Computed values

We ran HSE06 hybrid DFT on a Ti_Si center in β-silicon nitride (charge -2, spin 1, about Cs symmetry, nucleus: Si with 4 N at 1.72 to 1.74 Å, 4.66 Å from the atom with the most spin) and found that its integrated spin magnetization in the atom's Voronoi volume is 0.007 electrons, its atomic s spin population ρ_s (PAW sphere) is 0.003 electrons, its integrated p spin density inside the atomic PAW sphere is 0.003 electrons and its d-projected spin magnetization within the atom's PAW sphere is 0.001 electrons.

When Fe on Si's site in diamond cubic Si [Fd-3m] (charge +1, spin 3/2, about Cs symmetry, nucleus: Si with 4 Si at 2.36 to 2.37 Å, 5.98 Å from the atom with the most spin, mean of 2 alike) is calculated with r2SCAN on HSE06 geometries (remark: not fully relaxed; another electronic state than HSE06's; may be spin-contaminated; sensitive to the k-mesh), the integrated spin magnetization in the atom's Voronoi volume is -0.006 electrons.

We ran HSE06 hybrid DFT on the F_O–Fᵢ pair in baddeleyite-type hafnia (charge +1, spin 1/2, on the O site with 3 Hf at a mean 2.08 Å, about C1 symmetry, nucleus: Hf with 6 O at 2.04 to 2.22 Å and 2 F at 2.22 to 2.43 Å, 2.21 Å from the atom with the most spin) (remark: a lower, rearranged state exists) and found that its integrated spin magnetization in the atom's Voronoi volume is -0.003 electrons and its d-projected spin magnetization within the atom's PAW sphere is -0.003 electrons.

We ran PBEsol on HSE06 geometries on Ni on Si's site in 4H-SiC [P63mc] (4H polytype, charge +1, spin 1/2, on the hexagonal site of Si, about Cs symmetry, nucleus: Si with 4 C at 1.87 to 1.89 Å, 3.13 Å from the atom with the most spin, mean of 2 alike) and found that its integrated spin magnetization in the atom's Voronoi volume is 0.016 electrons.

We ran r2SCAN on HSE06 geometries on an Oᵢ center in low quartz (silica) (charge +1, spin 1/2, about C1 symmetry, nucleus: Si with 4 O at 1.58 to 1.77 Å, 2.65 Å from the atom with the most spin) and found that its integrated spin magnetization in the atom's Voronoi volume is -0.005 electrons.

We ran r2SCAN on HSE06 geometries on the V_O–Hᵢ pair in sinoite (disilicon dinitride oxide) (charge -2, spin 1/2, about C1 symmetry, nucleus: Si with 3 N at 1.79 to 1.83 Å and 1 Si at 2.29 Å, 2.29 Å from the atom with the most spin) and found that its integrated spin magnetization in the atom's Voronoi volume is 0.221 electrons.

We ran PBEsol on HSE06 geometries on a V_Ge center in zinc-blende Si₀.₅Ge₀.₅ (an ordered alloy, charge -1, spin 1/2, about Cs symmetry, nucleus: Si with 4 Ge at 2.40 to 2.43 Å, 7.52 Å from the atom with the most spin) (remark: a lower, rearranged state exists; the state is in doubt; the ground state is unsure) and found that its integrated spin magnetization in the atom's Voronoi volume is 0.031 electrons.